DFT-r2SCAN gives Ta2O5 (C2/m) a formation enthalpy of -3.08 eV atom⁻¹. As measured, Ta2O5 (phase not stated) has a formation enthalpy of -3.1 eV/atom (298 K).
r2SCAN+rVV10 gives Al2Ge2TeO10 (P42/mnm) a formation enthalpy of -2.21 eV atom⁻¹.
HSEsol gives Tl4TiSiO10 (P2_1/m) a formation enthalpy of -1.55 eV atom⁻¹.
r2SCAN+D3 predicts that Hf17Te18 (P4mm) has a formation enthalpy of -0.82 eV atom⁻¹.
DFT-r2SCAN gives Ga5Al3SiO14 (R3) a formation enthalpy of -2.55 eV atom⁻¹.
DFT-r2SCAN gives NaTa3N4 (P6_3/mmc) a formation enthalpy of -1.06 eV atom⁻¹.
DFT-r2SCAN predicts that Nb3W2Si3C (P6_3/mcm) has a formation enthalpy of -0.53 eV atom⁻¹.
DFT-r2SCAN predicts that W8ReAl2Si6 (I4mm) has a formation enthalpy of -0.24 eV atom⁻¹.